RPBE predicts that ordered IrGe₀.₅Si₀.₅ [Pmn2₁] has a near-Fermi-level density of states (DOS, window half-width ≈ 0.2 eV) of 0.546 states/eV per atom.
PBEsol predicts that ordered Ge₀.₂₅Si₀.₇₅ [C2/m] (at 2 GPa) has a cell volume per atom of 20.2 Å^3/atom.
r2SCAN gives ω-tantalum [P6/mmm] (remark: doubtful: the average over energy may be far from the value at the Fermi level itself, and can even change the other way) a near-Fermi-level density of states (DOS, window half-width ≈ 0.2 eV) of 0.977 states/eV per atom.
vdW-DF-cx gives titanium orthosilicate (TiSiO₄) [Pmma] (+1.5% isotropic strain within the (001) plane) an E_strain of 2.290 meV per atom and a direction-averaged in-plane stress σip (positive for tension) of 1.202 GPa.